Calculated properties

According to ωB97M-V/SMD//B3LYP-D4 with no outer waters, the aqueous equilibrium [Fe(H2O)6]²⁺ + NH2OH ⇌ [Fe(NH2OH)(H2O)5]²⁺ + H2O (ligand, in any protonation state: hydroxylamine) (remark: this method missed its lab check; the method's mean absolute error on like measurements is 8.1 log units) has a log₁₀ K_bind (25 °C) of 1.1 and a standard-state reaction Gibbs free energy (25 °C) of -6.4 kJ mol⁻¹. According to LC-ωPBE-D3(BJ)/SMD//B3LYP-D4 with no outer waters, the complexation equilibrium [Zn(H2O)6]²⁺ + C6H5O3⁻ ⇌ [Zn(C6H5O3)(H2O)4]⁺ + 2 H2O in water (ligand, in any protonation state: maltolate) (remark: the same calculation in ωB97M-V/SMD missed its lab check; the method's mean absolute error on like measurements is 8.8 log units) has a log₁₀ K_bind (25 °C) of 15.5. At the PBE0-D3(BJ)/SMD//B3LYP-D4 with 12 explicit outer waters level, the ligand substitution reaction [Ga(H2O)6]³⁺ + C3H3NS → [Ga(C3H3NS)(H2O)5]³⁺ + H2O in water (ligand, in any protonation state: thiazole) (remark: the same calculation in ωB97M-V/SMD missed its lab check; the method's mean absolute error on like measurements is 2.2 log units) shows a log₁₀ K_bind (25 °C) of 6.5. According to r2SCAN-D4/SMD//B3LYP-D4 with 12 explicit outer waters, the ligand substitution reaction [Ru(H2O)6]³⁺ + C2H3N → [Ru(C2H3N)(H2O)5]³⁺ + H2O in water (ligand, in any protonation state: acetonitrile) (remark: the same calculation in ωB97M-V/SMD missed its lab check; the method's mean absolute error on like measurements is 1.9 log units) has a log₁₀ K_bind (25 °C) of 9.2. At the LC-ωPBE-D3(BJ)/SMD//B3LYP-D4 with no outer waters level, the aqueous equilibrium [Ni(C2H7NO)(H2O)4]²⁺ + C2H7NO ⇌ [Ni(C2H7NO)2(H2O)2]²⁺ + 2 H2O (ligand, in any protonation state: ethanolamine) (remark: the same calculation in ωB97M-V/SMD missed its lab check; the method's mean absolute error on like measurements is 8.8 log units) shows a log₁₀ K_bind (25 °C) of 7.9. At the PBE0-D3(BJ)/SMD//B3LYP-D4 with 12 explicit outer waters level, the conversion of [Pd(H2O)4]²⁺ to dissolved [Pd(C2O4)(H2O)2] in water with uptake of one C2O4²⁻ and loss of 2 H2O (ligand, in any protonation state: oxalate) (remark: the same calculation in ωB97M-V/SMD missed its lab check; the method's mean absolute error on like measurements is 2.2 log units; a structure keeps a stray imaginary mode) shows a log₁₀ K_bind (25 °C) of 10.8. According to r2SCAN-D4/SMD//B3LYP-D4 with 12 explicit outer waters, the aqueous equilibrium [Co(C3H4N2)(H2O)5]²⁺ + C3H4N2 ⇌ [Co(C3H4N2)2(H2O)4]²⁺ + H2O (ligand, in any protonation state: imidazole) (remark: the same calculation in ωB97M-V/SMD missed its lab check; the method's mean absolute error on like measurements is 1.9 log units) has a log₁₀ K_bind (25 °C) of 1.9. At the PBE0-D3(BJ)/SMD//B3LYP-D4 with 12 explicit outer waters level, the ligand substitution reaction [Fe(C3H4N2)(H2O)5]³⁺ + C3H4N2 → [Fe(C3H4N2)2(H2O)4]³⁺ + H2O in water (ligand, in any protonation state: pyrazole) (remark: the same calculation in ωB97M-V/SMD missed its lab check; the method's mean absolute error on like measurements is 2.2 log units) shows a log₁₀ K_bind (25 °C) of 2.9.